Calculated properties

compound	case	functional	remark	charge state stable throughout the band gap of amorphous In₃GaZn₂O₈ [e]
In-site Sn near the a-HfO₂/a-In₃GaZn₂O₈ interface	4.0 Å deep in the a-In₃GaZn₂O₈ layer measured from interface 2, bonded to 5 O	HISS	one site in one model; shallow levels aren't counted	1